CHCC* → CH* + C2* on W(110) was studied in harmonic transition-state theory on RPBE//rev-vdW-DF2, where its log10 of the forward rate constant in s⁻¹ at 200 °C equals 9.8, its log10 of the forward rate constant in s⁻¹ at 300 °C equals 10.4, its log10 of the forward rate constant in s⁻¹ at 400 °C equals 10.8 and its log10 of the backward rate constant in site⁻¹ s⁻¹ at 300 °C and unit coverages equals -1.4.
the reaction Al(CH3CH(CH2)CH3)3* + NiCl2* → Al(CH3CH(CH2)CH3)3Cl* + NiCl* on Al/Ni-terminated NiAl(110) was studied in harmonic transition-state theory on RPBE//rev-vdW-DF2 (remark: DFT didn't follow the whole path), where its log10(kf/s⁻¹) at 200 °C, per site at unit coverages equals 5.9, its log10(kf/s⁻¹) at 300 °C, per site at unit coverages equals 7.1, its log10(kf/s⁻¹) at 400 °C, per site at unit coverages equals 8.0 and its log10 of the backward rate constant in site⁻¹ s⁻¹ at 300 °C and unit coverages equals 9.4.
Within harmonic transition-state theory on rev-vdW-DF2, the elementary step acac* → CH3C(O)CHC(CH2)O* + H* on CoSi(100) terminated by both Co and Si (acac: acetylacetonate) (remark: this method missed its lab check on barriers) is found to have a log10 of the forward rate constant in s⁻¹ at 200 °C of 6.4, a log10 of the forward rate constant in s⁻¹ at 300 °C of 7.5, a log10 of the forward rate constant in s⁻¹ at 400 °C of 8.3 and a log10 of the backward rate constant in site⁻¹ s⁻¹ at 300 °C and unit coverages of 8.1.
the loss of one H atom from adsorbed SiHCl3 to the Rh(211) surface, leaving SiCl3* and H* was studied in harmonic transition-state theory on rev-vdW-DF2 (remark: this method missed its lab check on barriers; it probably has a faster way to split; further bonds break past the saddle), where its log10 of the forward rate constant in s⁻¹ at 200 °C equals 12.5, its log10 of the forward rate constant in s⁻¹ at 300 °C equals 12.6, its log10 of the forward rate constant in s⁻¹ at 400 °C equals 12.6, its log10 of the backward rate constant in site⁻¹ s⁻¹ at 300 °C and unit coverages equals -3.1 and its log10 of the reactive uptake coefficient per gas-surface collision at T = 300 °C equals 0.0.
the reaction Mo(N(CH3)2)2* + O* → Mo(CH3NCH2)(N(CH3)2)* + OH* on Mo(321) was studied in harmonic transition-state theory on optB88-vdW//rev-vdW-DF2 (remark: the same calculation in rev-vdW-DF2 missed its lab check on barriers), where its log10(kf/s⁻¹) at 200 °C, per site at unit coverages equals 1.0, its log10(kf/s⁻¹) at 300 °C, per site at unit coverages equals 3.0, its log10(kf/s⁻¹) at 400 °C, per site at unit coverages equals 4.4 and its log10 of the backward rate constant in site⁻¹ s⁻¹ at 300 °C and unit coverages equals 2.4.
Within harmonic transition-state theory on rev-vdW-DF2, the reaction SiCl2I* → SiClI* + Cl* on Ni-terminated δ-Ni2Si(100) (axes b < a < c) (remark: this method missed its lab check on barriers; a bond is so stretched that an adsorbate may be little more than its pieces) is found to have a log10 of the forward rate constant in s⁻¹ at 200 °C of 9.5, a log10 of the forward rate constant in s⁻¹ at 300 °C of 10.1 and a log10 of the forward rate constant in s⁻¹ at 400 °C of 10.5.
Within harmonic transition-state theory on RPBE//rev-vdW-DF2, the reaction Al(CH3CH(CH3)O)(N(CH3)2)2* → Al(CH3CH(CH3)O)(N(CH3)2)* + N(CH3)2* on Al-terminated Al3Ti(110) is found to have a log10 of the forward rate constant in s⁻¹ at 200 °C of 8.3, a log10 of the forward rate constant in s⁻¹ at 300 °C of 9.3, a log10 of the forward rate constant in s⁻¹ at 400 °C of 10.0, a log10 of the backward rate constant in site⁻¹ s⁻¹ at 300 °C and unit coverages of 4.6 and a log10 of the reactive uptake coefficient per gas-surface collision at T = 300 °C of -3.4.
surface decomposition of OSiO* to SiO* + O* on the Si termination of NbSi2(10-12) was studied in harmonic transition-state theory on rev-vdW-DF2 (remark: this method missed its lab check on barriers; the surface itself rearranges; the barrier may be too low, as DFT didn't follow the whole path), where its log10 of the forward rate constant in s⁻¹ at 200 °C equals 7.2, its log10 of the forward rate constant in s⁻¹ at 300 °C equals 8.2, its log10 of the forward rate constant in s⁻¹ at 400 °C equals 8.9 and its log10 of the backward rate constant in site⁻¹ s⁻¹ at 300 °C and unit coverages equals 6.8.